First-principles data

Within ωB97M-V without VV10//ωB97X-D3(BJ), gaseous FeCpEt(CO) (name: carbonyl(cyclopentadienyl)(ethyl)iron) (remark: a ground state's spin is unsure) is found to have a dipole moment of 1.80 D.

Within ωB97X-D3(BJ), gaseous CH3CH(CH3)OCH3 is found to have a dipole moment of 1.34 D.

gaseous Zr(OiPr)2 (name: diisopropoxozirconium) was studied in ωB97M-V without VV10//ωB97X-D3(BJ) (remark: a ground state's spin is unsure; spin-contaminated), where its dipole moment equals 2.11 D.

Within scalar-relativistic r2SCAN, an isolated Cd⁰–Cs⁰ atom pair (lowest-lying state found, taken as positive with the positive pole at Cs) is found to have a dipole moment (0.8 Å apart) of -2.67 D, a dipole moment (0.9 Å apart) of 1.78 D, a dipole moment (1 Å apart) of 2.76 D, a dipole moment (1.1 Å apart) of 4.23 D, a dipole moment (1.2 Å apart) of 5.16 D and a dipole moment (1.3 Å apart) of 5.80 D.

Within scalar-relativistic r2SCAN, an isolated Kr⁰–Sr⁰ atom pair (lowest-lying state found, taken as positive with the positive pole at Sr) is found to have a dipole moment (2.2 Å apart) of -1.98 D, a dipole moment (2.4 Å apart) of -2.63 D, a dipole moment (2.6 Å apart) of -2.99 D, a dipole moment (2.8 Å apart) of -3.06 D, a dipole moment (3 Å apart) of -2.91 D and a dipole moment (3.25 Å apart) of -2.52 D.

Within scalar-relativistic r2SCAN, an isolated Se⁰–Pt⁰ atom pair (lowest-lying state found, taken as positive with the positive pole at Pt) is found to have a dipole moment (1.4 Å apart) of 0.35 D, a dipole moment (1.5 Å apart) of 0.54 D, a dipole moment (1.6 Å apart) of 0.66 D, a dipole moment (1.8 Å apart) of 0.79 D and a dipole moment (2 Å apart) of 0.90 D.

Within PBE0-D3(BJ), gaseous ZnCl is found to have a dipole moment of 2.68 D, a HOMO energy of -6.67 eV, a computed HOMO-LUMO gap of 3.07 eV, a zero-point energy of 2.2 kJ/mol, a standard entropy at 298 K of 244 J/(mol K) and a harmonic wavenumber of the strongest infrared band of 376 cm-1.

an isolated Ni⁰–Os⁰ atom pair (lowest-lying state found, taken as positive with the positive pole at Os) was studied in scalar-relativistic r2SCAN, where its dipole moment (1.4 Å apart) equals 0.45 D, its dipole moment (1.5 Å apart) equals 0.42 D, its dipole moment (1.6 Å apart) equals 0.07 D, its dipole moment (1.8 Å apart) equals -0.56 D and its dipole moment (2 Å apart) equals -0.96 D.

Within ωB97M-V without VV10//ωB97X-D3(BJ), gaseous SnMe3(OSiH3) (name: trimethyl(siloxo)tin) is found to have a dipole moment of 2.84 D.

Within ωB97X-D3(BJ), gaseous Zn(CH3O)Cl is found to have a dipole moment of 1.61 D.

Within scalar-relativistic r2SCAN, an isolated Rb⁰–Xe⁰ atom pair (lowest-lying state found, taken as positive with the positive pole at Xe) is found to have a dipole moment (0.3 Å apart) of -3.41 D, a dipole moment (0.35 Å apart) of -3.99 D, a dipole moment (0.4 Å apart) of 1.86 D, a dipole moment (0.45 Å apart) of 0.71 D, a dipole moment (0.5 Å apart) of -2.03 D and a dipole moment (0.6 Å apart) of -1.95 D.

gaseous AlMe(hfac) (name: (hexafluoroacetylacetonato)(methyl)aluminium) was studied in ωB97M-V without VV10//ωB97X-D3(BJ), where its dipole moment equals 4.20 D.

an isolated C⁰–Au⁰ atom pair (lowest-lying state found, taken as positive with the positive pole at Au) was studied in scalar-relativistic r2SCAN, where its dipole moment (0.2 Å apart) equals -0.19 D, its dipole moment (0.25 Å apart) equals -0.51 D, its dipole moment (0.3 Å apart) equals -0.76 D, its dipole moment (0.35 Å apart) equals -0.44 D, its dipole moment (0.4 Å apart) equals -0.14 D and its dipole moment (0.45 Å apart) equals 0.01 D.

Within scalar-relativistic r2SCAN, an isolated Zn⁰–Br⁰ atom pair (lowest-lying state found, taken as positive with the positive pole at Br) is found to have a dipole moment (0.6 Å apart) of 1.32 D, a dipole moment (0.7 Å apart) of 0.72 D, a dipole moment (0.8 Å apart) of 0.92 D, a dipole moment (0.9 Å apart) of 1.38 D, a dipole moment (1 Å apart) of 1.37 D and a dipole moment (1.1 Å apart) of 1.19 D.

Within ωB97X-D3(BJ), gaseous Si(NH2)3(OCH(CH3)2) is found to have a dipole moment of 1.08 D.

gaseous WO(OH)Cl2I was studied in ωB97X-D3(BJ), where its dipole moment equals 2.55 D.

gaseous W(tBu)Cl5 (name: (tert-butyl)pentachlorotungsten) was studied in ωB97M-V without VV10//ωB97X-D3(BJ), where its dipole moment equals 3.59 D.

gaseous Mo(CO)4(OH2) (name: aquatetracarbonylmolybdenum) was studied in ωB97M-V without VV10//ωB97X-D3(BJ), where its dipole moment equals 7.47 D.

Within ωB97X-D3(BJ), gaseous MoO2(SiH3)Cl (remark: a species has a lower, rearranged form) is found to have a dipole moment of 1.82 D.

Within scalar-relativistic r2SCAN, an isolated pair of neutral K and Ni atoms (lowest electronic state found, positive if the Ni end is positive) is found to have a dipole moment (0.5 Å apart) of -3.63 D, a dipole moment (0.6 Å apart) of 3.32 D, a dipole moment (0.7 Å apart) of -0.15 D, a dipole moment (0.8 Å apart) of -0.97 D, a dipole moment (0.9 Å apart) of -1.32 D and a dipole moment (1 Å apart) of -1.87 D.

Within scalar-relativistic r2SCAN, an isolated Li⁰–W⁰ atom pair (lowest-lying state found, taken as positive with the positive pole at W) is found to have a dipole moment (1.5 Å apart) of -1.26 D, a dipole moment (1.6 Å apart) of -2.25 D, a dipole moment (1.8 Å apart) of -2.95 D, a dipole moment (2 Å apart) of -3.39 D and a dipole moment (2.2 Å apart) of -3.62 D.

Within PBE0-D3(BJ), gaseous [Sr(OtBu)2]2 is found to have a dipole moment of 9.24 D, a HOMO energy of -5.63 eV, a computed HOMO-LUMO gap of 4.29 eV, a zero-point energy of 1307.9 kJ/mol, a standard entropy at 298 K of 848 J/(mol K) and a harmonic wavenumber of the strongest infrared band of 3114 cm-1.

an isolated pair of neutral O and Cl atoms (lowest electronic state found, positive if the Cl end is positive) was studied in scalar-relativistic r2SCAN, where its dipole moment (0.8 Å apart) equals -2.35 D, its dipole moment (0.9 Å apart) equals -1.68 D, its dipole moment (1 Å apart) equals -0.88 D, its dipole moment (1.1 Å apart) equals -0.12 D, its dipole moment (1.2 Å apart) equals 0.50 D and its dipole moment (1.3 Å apart) equals 0.93 D.

Within scalar-relativistic r2SCAN, an isolated Hg⁰–Pb⁰ atom pair (lowest-lying state found, taken as positive with the positive pole at Pb) is found to have a dipole moment (1 Å apart) of 1.12 D, a dipole moment (1.1 Å apart) of 0.77 D, a dipole moment (1.2 Å apart) of 0.31 D, a dipole moment (1.3 Å apart) of 0.51 D, a dipole moment (1.4 Å apart) of 0.39 D and a dipole moment (1.5 Å apart) of 0.17 D.